Calculated properties

Within r²SCAN+rVV10//rev-vdW-DF2, CH₃NCH* → CH₃N* + CH* on Al-terminated Al₃Ta(110) (remark: the same calculation in rev-vdW-DF2 missed its lab check) is found to have an activation barrier from the adsorbed reactant of 1.04 eV.

the CH₃CH* fragmentation step giving CH₃* + CH* on an Ru(101̄1) slab was studied in optB88-vdW//rev-vdW-DF2 (remark: not checked against measurements), where its reaction energy (each species adsorbed separately) equals -0.82 eV.

WF6 adsorbed on amorphous HfO2 with 6.7 OH per nm² (1.19 nm² cell) was studied in rev-vdW-DF2//r²SCAN+rVV10 (remark: not checked against measurements; includes a rearrangement of the surface; one patch of a glass that a learned potential made), where its molecular adsorption energy (negative if bound) equals -1.96 eV.

A complex of the O interstitial and the H interstitial (Oᵢ–Hᵢ) in beta-Si₃N₄ (net spin 0 μB at charge +1 and 1 μB at charge 0) was studied in hybrid DFT (HSE06) (remark: one charge is never the lowest (negative U); such values missed their lab check), where its effective phonon energy (charge +1, along the +1/0 configuration coordinate) equals 101 meV, its relaxation energy (charge 0, from the geometry of charge +1) equals 3.97 eV, its Huang Rhys factor (charge 0, from the geometry of charge +1) equals 57 and its effective phonon energy (charge 0, along the +1/0 configuration coordinate) equals 69 meV.

Within rev-vdW-DF2, solid Cu(C5H2F7N2)2 (C5H2F7N2 has SMILES N=C(C(F)=C([NH-])C(F)(F)F)C(F)(F)F) (molecular crystal, space group P21/c, 2 formula units per primitive cell) (remark: this method missed its lab check on differences between like compounds; this functional's sublimation energies depend on the pseudopotentials) is found to have a static sublimation energy (no vibrations) of 123.0 kJ/mol, a sublimation enthalpy at 298 K of 118.8 kJ/mol, an energy to separate the crystal into unrelaxed molecules of 135.7 kJ/mol and an energy change of a free molecule on relaxing from its shape in the crystal of -12.7 kJ/mol.

Within DD-r²SCAN, interstitial C in 4H-SiC [P63mc] (net spin 2 μB at charge 0 and 1 μB at charge -1, in a metastable form at charge 0) is found to have a mass-weighted displacement ΔQ between the charge states (0/-1) of 2.31 amu^½ Å and a largest displacement of an atom between the charge states (0/-1) of 0.37 Å.

adsorbed O atom on the bare (110) surface of In₀.₅Ga₀.₅As (coverage 0.69 per nm²) was studied in RPBE-D3//r²SCAN+rVV10 (remark: the same calculation in r2SCAN+rVV10 missed its lab check; the alloy is an ordered stand-in; a bond of the surface opens), where its adsorption energy (negative if bound) equals -4.35 eV and its adsorption energy (against half a free O2 molecule) equals -1.46 eV.

Within harmonic transition-state theory on r²SCAN+rVV10//rev-vdW-DF2, the dissociation of adsorbed BHF into adsorbed BF and H on Mo(111) (remark: the same calculation in rev-vdW-DF2 missed its lab check on barriers) is found to have a log10 of the forward rate constant in s⁻¹ (200 °C) of 12.0, a log10 of the forward rate constant in s⁻¹ (300 °C) of 12.3, a log10 of the forward rate constant in s⁻¹ (400 °C) of 12.4 and a log10 of the backward rate constant in s⁻¹ (300 °C, per site at unit coverages) of 9.0.

Within transition-state theory on r²SCAN-D4//PBE0-D3(BJ), the gas-phase reaction SiH3(OiPr) → SiH2 + iPrOH (remark: not checked against measurements; the saddle lies below the separated products) is found to have a log10 of the high-pressure rate constant in s⁻¹ (200 °C) of -20.0, a log10 of the high-pressure rate constant in s⁻¹ (300 °C) of -14.1 and a log10 of the high-pressure rate constant in s⁻¹ (400 °C) of -10.0.

Within r²SCAN molecular dynamics, one impact of a neutral 50 eV Ar atom on amorphous SiO₂ with free OH at a surface density of 1.4 groups/nm² (incident at 30° from the normal, on a line that passes 1.84 Å from O 1.0 Å below the top and 1.53 Å from O 2.8 Å below the top, slab at 0 K, at the moment of the greatest force on the projectile) (remark: the slab is thin for this impact; one trajectory, not a mean; a learned potential made the glass) is found to have a depth of the projectile (below the host's highest atom, negative above it) of 7.64 Å.

Within hybrid DFT (HSE06), N on O's site in amorphous In-Ga-Zn oxide (In:Ga:Zn = 10:1:1) (at an O site originally bonded to In at 2.01 Å, In at 2.12 Å, In at 2.14 Å, Fermi level at the conduction band minimum, against ½N2 and ½O2) (remark: a learned potential made the glass; not checked against measurements, and a related check on crystals missed; one site in one model) is found to have a formation energy (charge +1) of 5.23 eV and a formation energy (charge -1) of 4.41 eV.

Within DFT (PBEsol), rutile-phase TiO₂ ((101) film at +1% biaxial strain, space group P1, the ideal rutile cell's axes) (remark: the same calculation in r2SCAN+rVV10 missed its lab check; its symmetry isn't settled; r2SCAN+rVV10 missed a lab check of how strain shifts anatase's soft mode; undoped rutile TiO2 comes out much too soft) is found to have a soft-mode frequency along a of 79 cm-1, a soft-mode frequency along b of 96 cm-1, a soft-mode frequency along c of 79 cm-1, a soft-mode share of the ionic permittivity along a of 0.23, a soft-mode share of the ionic permittivity along b of 0.21 and a soft-mode share of the ionic permittivity along c of 0.86.

S replacing N at the I1 fault, (0001) plane, in InN [P6₃mc] (charge +1) was studied in HSE06 on r²SCAN geometries (remark: not checked against measurements), where its segregation energy (on the site nearest the fault plane, negative if bound, from the side of the polar fault on which the guest's energy is lower) equals 0.006 eV and its segregation energy (on the lowest site near the fault, negative if bound, from the side of the polar fault on which the guest's energy is lower) equals -0.034 eV.

Within PBEsol on r²SCAN+rVV10 geometries, wurtzite GaN(0001) sandwiched between short-circuited N-terminated MoN(0001) electrodes (8 cation planes thick, NiAs-type MoN strained to fit the film, abrupt single-domain model) (remark: the same calculation in HSE06 missed its lab check; an electrode reconstructed; carriers spilled into the film in r2SCAN+rVV10, so barriers and fields reflect a pinned band edge, not the interface; in GaN, electron barriers came out too high and hole barriers too low) is found to have an electron barrier (interface that the polarization points away from) of -0.86 eV, an electron barrier (interface that the polarization points toward) of 1.31 eV, a hole barrier (interface that the polarization points away from) of 2.71 eV and a hole barrier (interface that the polarization points toward) of 0.54 eV.

The reaction RuCp2 → Ru(C5H5)* + C5H5* (dissociative adsorption) on clean Rh(111) (0.99 nm² cell) was studied in r²SCAN+rVV10 (remark: crowded by its periodic images; r2SCAN+rVV10's magnetism here may be an artefact; the saddle covers only a later part of the step; the saddle may be that of another motion), where its Bader charge of the reacting Rh atom at the transition state equals -0.13 e and its Bader charge of the reacting Ru atom at the transition state equals 0.51 e.

the gas-phase protolysis Ru(CH3)Cp(CO)2 + N2H4 → Ru(NH2NH)Cp(CO)2 + CH4 was studied in PBE0-D3(BJ)//ωB97X-D3(BJ) (remark: the same calculation in ωB97M-V missed its lab check on transition metals' reaction enthalpies), where its reaction enthalpy at 298 K equals 2.3 kJ/mol.

Within hybrid DFT (HSE06), vanadium (V, which isn't a vacancy) on Ga's site in InGaZnO4 [P2/m] (Ga and Zn ordered in rows, charge +1, spin 1/2, about Cs symmetry, nucleus: O with 1 V at 1.71 Å and 2 Zn at 2.05 Å, 1.71 Å from the atom with the most spin) is found to have a principal ¹⁷O hyperfine value (smallest in size) of 5.28 MHz, a principal ¹⁷O hyperfine value (middle in size) of 7.35 MHz, a principal ¹⁷O hyperfine value (largest in size) of 11.5 MHz and a core-polarization part of the isotropic ¹⁷O hyperfine coupling of -8.31 MHz.

The reaction H* + H* → H2(g) (recombinative desorption) at neighbouring atoms of two dimers in one row (Si-H and Si-H) on otherwise clean silicon(001)-2×1 with one phosphorus atom bonded to the first atom as its dimer partner (2.36 nm² cell) was studied in transition-state theory on rev-vdW-DF2//r²SCAN+rVV10 (remark: r2SCAN+rVV10 missed its lab check on barriers; a bare dimer is flat rather than buckled in some state), where its log10 of the rate constant of crossing the barrier in s⁻¹ (400 °C) equals -0.5, its log10 of the rate constant of crossing the barrier in s⁻¹ (600 °C) equals 2.9, its log10 of the rate constant of crossing the barrier in s⁻¹ (800 °C) equals 5.0 and its log10 of the rate constant of crossing the barrier in s⁻¹ (1000 °C) equals 6.5.

Within CCSD(T)//ωB97X-D3(BJ), the gas-phase dissociative electron attachment e⁻ + CNMe → CH2NC⁻ + H (parent molecule: methyl isocyanide) (remark: not checked against measurements) is found to have a thermochemical threshold energy at 0 K of 2.96 eV.

the gas-phase dissociative ionization e⁻ + MoCl3(NCMe)2 → MoCl2(NCMe)2 + Cl⁺ + 2 e⁻ (NCMe: acetonitrile) was studied in ωB97M-V//ωB97X-D3(BJ) (remark: not checked against measurements), where its thermochemical threshold energy at 0 K equals 16.40 eV.

Within B3LYP-D4/C-PCM with 12 explicit outer waters, aqueous [VOF3(H2O)]⁻ (trigonal bipyramidal, doublet) is found to have a mean bond length from V to F of 1.888 Å, a mean bond length from V to oxo of 1.607 Å, a mean bond length from V to water of 2.036 Å, a number of hydrogen bonds donated to the outer waters of 2 and a number of hydrogen bonds accepted from the outer waters of 6.

An O atom (neighbours In at 2.12 Å (which has 6 O), In at 2.19 Å (5 O), In at 2.20 Å (6 O), In at 2.25 Å (6 O)) in amorphous In-Ga-Zn oxide (In:Ga:Zn = 3:1:1) (defect-free, quenched sample 3, 1 eV broadening, energy scale calibrated to ZnO's measured peak) was studied in r²SCAN with half a core hole (remark: not checked against measurements; a learned potential made the glass), where its peak cross-section of the O K-edge absorption (1st of 2 peaks) equals 1.26 Mb and its peak cross-section of the O K-edge absorption (2nd of 2 peaks) equals 1.11 Mb.

C on O's site next to interstitial H in alpha-Al2O3 [R-3c] (charge +3, C1 symmetry, local vibrational mode: the highest of 4, mainly a stretch of C-H) was studied in PBEsol at r²SCAN's lattice, where its harmonic wavenumber equals 3128 cm-1.

Within ωB97X-D3(BJ), a ligand-exchange intermediate for TiBr₄(g) + Al(C₂H₅)₃(g) → Ti(C₂H₅)Br₃(g) + Al(C₂H₅)₂Br(g) (singlet, with both the old and the new bonds) is found to have a Al-Br distance (bond that the reaction forms) of 2.35 Å and a Al-Br Mayer bond order (bond that the reaction forms) of 0.72.